DFT results

Task: estimate the DFT (PBEsol) result for InO<sub>3</sub>Sc (R32).
Answer: E<sub>f</sub> -2.6 eV/atom